Compound & Symmetry & lab value & Method & Remark & net magnetic moment μ [μB/atom] \\
\hline
Heusler Ni$_2$MnIn & - & saturation moment per atom 1.1 μB & r2SCAN & - & 1.2 \\
CsCl-type HfCo & - & - & B3LYP & - & 0.5 \\
ScOs$_2$ & P6$_3$/mmc & - & r²SCAN+D3 & - & 0.0 \\
CaC2-type cerium dicarbide & - & - & B3LYP & in its own antiferromagnetic order & 0.0 \\